DFT results

Crystal	Case	Theory	Shortest bond from adsorbate C to surface Ir [Å]	Shortest bond from adsorbate H to surface Ir [Å]	Longest C-H bond length within the adsorbate [Å]
CH3 adsorbed on Ir(211) already carrying 1.8 CH2CHCH2 adsorbates per square nanometre	cell cross-section 1.09 nm^2	rev-vdW-DF2	2.10	1.90	1.18